First-principles data

Crystal  System  Method  Remark  Internal electric field along the film normal (positive along the polarization) [MV/cm]
ferroelectric orthorhombic (Pca2_1) Hf0.5Zr0.5O2(111) sandwiched between short-circuited Au(111) electrodes  film thickness 6 cation planes, chemically ordered alloy, face-centered cubic gold strained in-plane to match the film, atomically sharp interfaces, single-domain state, P measured from cubic fluorite  RPBE on r2SCAN+rVV10 geometries  not checked against measurements; the electrode is strained by up to 7.2%; an electrode reconstructed  -2.3
(001)-oriented ferroelectric PbTiO3 film (P4mm) sandwiched between short-circuited rhodium-terminated RhAl(001) electrodes  16 cation planes thick, ending in TiO2 below and PbO above, CsCl-type RhAl strained to fit the film, abrupt single-domain model, polarized toward the top interface  PBEsol on r2SCAN+rVV10 geometries  not checked against measurements; the electrode is strained by up to 7.8%  -0.8
short-circuited NbN(111)/Hf0.5Zr0.5O2(001)/NbN(111) capacitor with a polar Pca2_1 film and N-terminated electrodes  abrupt monodomain MFM stack, ordered alloy of 8 cation layers, rs-NbN strained to the ferroelectric's lattice, P with respect to cubic fluorite  RPBE on r2SCAN+rVV10 geometries  not checked against measurements; an electrode reconstructed  7.4
short-circuited Pt(001)/BaTiO3(001)/Pt(001) capacitor with a tetragonal P4mm film  TiO2-terminated film of 17 cation planes under -2% biaxial strain, fcc Pt electrodes coherently strained to the film, sharp interfaces, monodomain  TASK on r2SCAN+rVV10 geometries  not checked against measurements; sensitive to the k-mesh; carriers spilled into the film in r2SCAN+rVV10, so barriers and fields reflect a pinned band edge, not the interface  -2.8
short-circuited W(110)/Hf0.5Zr0.5O2(001)/W(110) capacitor with a polar Pca2_1 film  film thickness 8 cation layers, ordered cations, bcc W constrained to the film's in-plane lattice, abrupt junctions, one domain, P vs. cubic fluorite, top interface fully Y-substituted in its last cation plane and deficient by 1/2 O per cation of that plane, P toward the bottom electrode  PBEsol on r2SCAN+rVV10 geometries  not checked against measurements  -3.5
short-circuited Rh(001)/BaTiO3(001)/Rh(001) capacitor with a tetragonal P4mm film  17 cation planes thick, ending in BaO, fcc Rh strained to fit the film, abrupt single-domain model  LDA on r2SCAN+rVV10 geometries  not checked against measurements; a band edge may be pinned at the Fermi level  1.0
short-circuited Ru(0001)/Hf0.5Zr0.5O2(111)/Ru(0001) capacitor with a polar Pca2_1 film  6 cation planes thick, ordered alloy, hcp Ru strained to fit the film, abrupt single-domain model, polarization counted from cubic fluorite, with 1/4 O removed for each outermost cation at its top interface, polarized toward the top interface  r2SCAN+rVV10  not checked against measurements  0.5
ferroelectric orthorhombic (Pca2_1) HfO2(111) sandwiched between short-circuited Ir(111) electrodes  6-cation-layer monodomain film, abrupt interfaces, face-centered cubic iridium strained to match, cubic fluorite as the polarization reference  PBEsol on r2SCAN+rVV10 geometries  not checked against measurements  0.9
a shorted capacitor of wurtzite Ga0.67Sc0.33N (0001) between N-ended TaN(111) electrodes  8 cation planes thick, ordered alloy with zigzag chains of the rarer cation, rock-salt TaN strained to fit the film, abrupt single-domain model  RPBE on r2SCAN+rVV10 geometries  not checked against measurements; the electrode is strained by up to 6.5%; an electrode reconstructed  -1.8
wurtzite Al0.75Sc0.25N(0001) capacitor with short-circuited Cu(111) electrodes  tFE = 8 cation layers, ordered alloy (minority-cation zigzag chains), Cu (fcc) strained to the FE, abrupt interfaces, single domain  PBEsol on r2SCAN+rVV10 geometries  not checked against measurements  0.3
shorted capacitor of polar (Pca21) Hf0.5Zr0.5O2 (001) on Ti-ended TiN(111) and under W(110)  8 cation planes thick, ordered alloy, rock-salt TiN and bcc W strained to fit the film, abrupt single-domain model, polarization counted from cubic fluorite, polarized away from the top interface  PBEsol on r2SCAN+rVV10 geometries  not checked against measurements; the film became distorted at an interface  -4.1
short-circuited Mo(110)/Hf0.5Zr0.5O2(001)/Mo(110) capacitor with a polar Pca2_1 film  8 cation planes thick, ordered alloy, bcc Mo strained to fit the film, abrupt single-domain model, polarization counted from cubic fluorite, with 1/2 O removed and 1/2 F added for each outermost cation at its top interface, polarized away from the top interface  LDA on r2SCAN+rVV10 geometries  not checked against measurements  -0.6
a shorted capacitor of tetragonal (P4mm) PbTiO3 (001) between Ni-ended NiAl(001) electrodes  17 cation planes thick, ending in TiO2, CsCl-type NiAl strained to fit the film, abrupt single-domain model  r2SCAN+rVV10  not checked against measurements; carriers spilled into the film in r2SCAN+rVV10, so barriers and fields reflect a pinned band edge, not the interface  -3.5
wurtzite Al0.67Sc0.33N(0001) capacitor with short-circuited Al(111) electrodes  8 cation planes thick, ordered alloy with zigzag chains of the rarer cation, fcc Al strained to fit the film, abrupt single-domain model, with 1/3 N removed for each outermost cation at its top interface, polarized toward the top interface  r2SCAN+rVV10  not checked against measurements; an electrode reconstructed  -1.9
a shorted capacitor of tetragonal (P4mm) PbTiO3 (001) between Pt(001) electrodes  13 cation planes thick, ending in PbO, fcc Pt strained to fit the film, abrupt single-domain model  PBEsol on r2SCAN+rVV10 geometries  not checked against measurements  -1.3
short-circuited Ta(110)/HfO2(001)/Ta(110) capacitor with a polar Pca2_1 film  8 cation monolayers, bcc tantalum epitaxially strained to the film, atomically sharp interfaces, single domain, P measured from cubic fluorite  r2SCAN+rVV10  not checked against measurements  2.7
shorted ferroelectric capacitor whose RuO2(110) electrodes meet the P4mm BaTiO3(001) film with their O planes  11 cation planes thick, ending in BaO, rutile RuO2 strained to fit the film, single domain  r2SCAN+rVV10  not checked against measurements; an interface reacted; sensitive to spin  -0.2
short-circuited VN(111)/HfO2(001)/VN(111) capacitor with a polar Pca2_1 film and V-terminated electrodes  8 cation layers, rock-salt VN strained to match the film, abrupt interfaces, single domain, polarization referenced to cubic fluorite  r2SCAN+rVV10  not checked against measurements  1.9
short-circuited Pt(001)/KNbO3(001)/Pt(001) capacitor with a tetragonal P4mm film  17 cation planes thick, ending in KO, fcc Pt strained to fit the film, abrupt single-domain model  LDA on r2SCAN+rVV10 geometries  not checked against measurements; a band edge may be pinned at the Fermi level  -2.4
a shorted capacitor of polar (Pca21) Hf0.5Zr0.5O2 (001) between Si-ended MoSi2(001) electrodes  8 cation planes thick, ordered alloy, tetragonal MoSi2 strained to fit the film, abrupt single-domain model, polarization counted from cubic fluorite  PBEsol on r2SCAN+rVV10 geometries  not checked against measurements  3.6
wurtzite ZnO(0001) sandwiched between short-circuited Ru(0001) electrodes  8 cation planes thick, hcp Ru strained to fit the film, abrupt single-domain model  PBEsol on r2SCAN+rVV10 geometries  not checked against measurements; carriers spilled into the film in r2SCAN+rVV10, so barriers and fields reflect a pinned band edge, not the interface  4.9
a shorted capacitor of polar (Pca21) Hf0.5Zr0.5O2 (001) between Ti-ended TiN(111) electrodes  8 cation planes thick, ordered alloy, rock-salt TiN strained to fit the film, abrupt single-domain model, polarization counted from cubic fluorite, with 1 O added for each outermost cation at its top interface, polarized away from the top interface  RPBE on r2SCAN+rVV10 geometries  not checked against measurements; the film became distorted at an interface  -5.3
short-circuited SrRuO3/BaTiO3/SrRuO3 (001) capacitor with a tetragonal P4mm film and SrO-terminated electrodes  17 cation layers, TiO2-terminated, -2.2% biaxial strain, cubic perovskite SrRuO3 strained to match the film, abrupt interfaces, single domain  TASK on r2SCAN+rVV10 geometries  not checked against measurements; sensitive to spin; a band edge is near the Fermi level in r2SCAN+rVV10, so carriers may spill into the film  -4.2
(001)-oriented ferroelectric BaTiO3 film (P4mm) sandwiched between short-circuited ruthenium-terminated RuAl(001) electrodes  16 cation planes thick, ending in TiO2 below and BaO above, CsCl-type RuAl strained to fit the film, abrupt single-domain model, polarized away from the top interface  r2SCAN+rVV10  not checked against measurements; the electrode is strained by up to 5.9%; carriers spilled into the film in r2SCAN+rVV10, so barriers and fields reflect a pinned band edge, not the interface  0.2